## AlCTa2 (P63/mmc), vanadium in an interstitial position
r²SCAN results
V magnetic moment: 0 μB
Ω_rel: 12.0 Å³
nearest V–Al separation: 2.31 Å
nearest V–Ta separation: 2.64 Å